First-principles data

r2SCAN meta-GGA gives O6Ru2SrTi (P4/mmm, no. 123) an enthalpy of formation of -1.62 eV/atom.
DFT (PBEsol) predicts that cobalt metal (Co) (Fm-3m, no. 225) has a magnetization M of 1.61 μ_B/atom. Experimentally, Co (Fm-3m) has a saturation moment per atom of 1.7 μB (close-packed cubic).